Simulation summary

Calculations on MnCaO₂ [No. 166] (on the lattice of EuMnO2) with PBE yield a mean nearest-neighbor separation of 2.366 Å and an average distance from the Ca site to its 6 nearest neighbors of 2.429 Å. Calculations on ZrReS3Te [P3m1] (on the lattice of MoReS3Te) with PBE+D3(BJ) yield a mean nearest-neighbor separation of 2.514 Å and an average distance from the Zr site to its 6 nearest neighbors of 2.714 Å. With PBEsol, we obtain for ZrHfN₂ [No. 187] (-2.25% uniaxial strain along [1-100], other dimensions held) a mean nearest-neighbor separation of 2.223 Å, a min. N–1NN distance of 2.216 Å and a longest N–neighbour distance in the first coordination sphere of 2.268 Å. With PBE, we obtain for Pt₃CoHf₂Si₄ [No. 115] (+4.5% biaxial strain in the (001) plane, other dimensions held) a mean nearest-neighbor separation of 2.533 Å, a min. Hf–1NN distance of 3.077 Å and a longest Hf–neighbour distance in the first coordination sphere of 3.364 Å. Calculations on PdNiAuGe [No. 156] (on the lattice of AuNiPdSn) with PBEsol yield a mean nearest-neighbor separation of 2.556 Å and an average distance from the Ge site to its 3 nearest neighbors of 2.363 Å. With PBE+D3(BJ), we obtain for In3GaSe3S [P3m1] (+1.5% biaxial strain in the (0001) plane, other dimensions held) a mean nearest-neighbor separation of 2.602 Å, a min. S–1NN distance of 2.560 Å and a longest S–neighbour distance in the first coordination sphere of 2.560 Å. Calculations on Ni₈Ge₅Si₃ [No. 6] (+4.5% shear strain between [100] and [010]) with PBE yield a mean nearest-neighbor separation of 2.325 Å, a min. Ge–1NN distance of 2.345 Å and a longest Ge–neighbour distance in the first coordination sphere of 2.868 Å. Calculations on LiPd2Zn [Fm-3m] (on the lattice of LiPd2Sn) with PBE yield a mean nearest-neighbor separation of 2.750 Å and an average distance from the Zn site to its 8 nearest neighbors of 2.750 Å. With PBEsol, we obtain for Pd₆PtFe₇ [No. 123] (+1.5% biaxial strain in the (001) plane, other dimensions held) a mean nearest-neighbor separation of 2.665 Å, a min. Pt–1NN distance of 2.668 Å and a longest Pt–neighbour distance in the first coordination sphere of 2.712 Å. Calculations on Ga3P2As [P3m1] (+2.25% uniaxial strain along [0001], other dimensions held) with LDA yield a mean nearest-neighbor separation of 2.371 Å, a min. As–1NN distance of 2.401 Å and a longest As–neighbour distance in the first coordination sphere of 2.459 Å. Calculations on Hg₄SSeTe₂ [No. 6] (on the lattice of Cd4SSeTe2) with PBE yield a mean nearest-neighbor separation of 2.674 Å and an average distance from the Hg site to its 4 nearest neighbors of 2.751 Å. With PBE, we obtain for WZrGe₄ [No. 3] (+1.5% biaxial strain in the (001) plane, other dimensions held) a mean nearest-neighbor separation of 2.702 Å, a min. W–1NN distance of 2.687 Å and a longest W–neighbour distance in the first coordination sphere of 2.973 Å. With PBEsol, we obtain for a nanosheet of Ga₂Se₂Te a mean nearest-neighbor separation of 2.602 Å, a vertical distance between the top and bottom atoms of 6.356 Å, an a of 3.720 Å and an average distance from the Ga site to its 6 nearest neighbors of 2.678 Å. With PBEsol, we obtain for Sc2V2NiCu [P4/mmm] (on the lattice of Sc2V2NiAg) a mean nearest-neighbor separation of 2.714 Å and an average distance from the Cu site to its 12 nearest neighbors of 2.909 Å. With rVV10, we obtain for H₂MgO₂ [No. 12] (on the lattice of H2MnO2) a mean nearest-neighbor separation of 1.214 Å and an average distance from the Mg site to its 6 nearest neighbors of 2.178 Å. With PBE+D3(BJ), we obtain for Mo₂WTaSe₈ [No. 156] (+2% biaxial strain in the (0001) plane, other dimensions held) a mean nearest-neighbor separation of 2.561 Å, a min. Mo–1NN distance of 2.550 Å and a longest Mo–neighbour distance in the first coordination sphere of 2.551 Å. Calculations on InPd₂Sb [No. 51] (+2% biaxial strain in the (010) plane, other dimensions held) with PBE yield a mean nearest-neighbor separation of 2.796 Å, a min. Sb–1NN distance of 2.783 Å and a longest Sb–neighbour distance in the first coordination sphere of 2.818 Å. Calculations on Ti₄GeSi₇ [No. 5] (+3% uniaxial strain along [001], other dimensions held) with r²SCAN yield a mean nearest-neighbor separation of 2.549 Å, a min. Si–1NN distance of 2.515 Å and a longest Si–neighbour distance in the first coordination sphere of 3.274 Å. Calculations on C54 TiSi₂ (+2% biaxial strain in the (001) plane, other dimensions held) with PBE yield a mean nearest-neighbor separation of 2.556 Å, a min. Si–1NN distance of 2.549 Å and a longest Si–neighbour distance in the first coordination sphere of 2.853 Å. With PBEsol, we obtain for a nanosheet of ZrSeTe (+0.8% uniaxial strain in its plane, at right angles to a shortest lattice vector) a mean nearest-neighbor separation of 2.735 Å, a vertical distance between the top and bottom atoms of 3.375 Å, a min. Te–1NN distance of 2.898 Å, a longest Te–neighbour distance in the first coordination sphere of 2.902 Å and an in-plane strain perpendicular to the loading direction of -0.120 %. Calculations on GeSi2O6 [C222] (+3.6% biaxial strain in the (100) plane, other dimensions held) with PBEsol yield a mean nearest-neighbor separation of 1.655 Å, a min. Ge–1NN distance of 1.760 Å and a longest Ge–neighbour distance in the first coordination sphere of 1.760 Å. With PBEsol, we obtain for a nanosheet of VTe₂ a mean nearest-neighbor separation of 2.680 Å, a vertical distance between the top and bottom atoms of 3.499 Å, an a of 3.516 Å and an average distance from the V site to its 6 nearest neighbors of 2.680 Å. Calculations on ScF₃ [No. 62] (on the lattice of YF3) with PBE yield a mean nearest-neighbor separation of 2.040 Å and an average distance from the Sc site to its 8 nearest neighbors of 2.269 Å. With PBE, we obtain for AlPO₄ [No. 186] (+2.4% biaxial strain in the (0001) plane, other dimensions held) a mean nearest-neighbor separation of 1.581 Å, a min. Al–1NN distance of 1.761 Å and a longest Al–neighbour distance in the first coordination sphere of 1.778 Å. With PBE, we obtain for CuAgNa₂O₄ [No. 38] (+1.5% biaxial strain in the (100) plane, other dimensions held) a mean nearest-neighbor separation of 2.022 Å, a min. Na–1NN distance of 2.387 Å and a longest Na–neighbour distance in the first coordination sphere of 2.642 Å. With PBEsol, we obtain for a sheet of Hf2MoTiS8 a mean nearest-neighbor separation of 2.442 Å, a vertical distance between the top and bottom atoms of 3.068 Å, an a of 3.414 Å, a b of 11.90 Å and an average distance from the Mo site to its 6 nearest neighbors of 2.439 Å. Calculations on Au₃K₃Sb₂ [No. 166] (on the lattice of Rb3Au3Sb2) with PBE yield a mean nearest-neighbor separation of 3.099 Å and a mean radius of the first coordination shell around the potassium site of 4.000 Å. With PBE, we obtain for SnSrO₃ [No. 74] (+2.4% uniaxial strain along [100], other dimensions held) a mean nearest-neighbor separation of 2.185 Å, a min. O–1NN distance of 2.093 Å and a longest O–neighbour distance in the first coordination sphere of 2.112 Å. With PBE+D3(BJ), we obtain for 1T'-TaTe₂ [No. 12] (-4.5% uniaxial strain along [100], other dimensions held) a mean nearest-neighbor separation of 2.723 Å, a min. Ta–1NN distance of 2.662 Å and a longest Ta–neighbour distance in the first coordination sphere of 2.880 Å. Calculations on La₂O₂Te [No. 139] (+2% biaxial strain in the (001) plane, other dimensions held) with PBE yield a mean nearest-neighbor separation of 2.662 Å, a min. Te–1NN distance of 3.666 Å and a longest Te–neighbour distance in the first coordination sphere of 4.466 Å. With PBEsol, we obtain for NaAgCl₂ [No. 166] (on the lattice of AgCuCl2) a mean nearest-neighbor separation of 2.610 Å and an average distance from the Na site to its 6 nearest neighbors of 2.604 Å. Calculations on BeGeAs₂ [No. 160] (on the lattice of BeSnAs2) with PBE yield a mean nearest-neighbor separation of 2.430 Å and an average distance from the Ge site to its 4 nearest neighbors of 2.559 Å.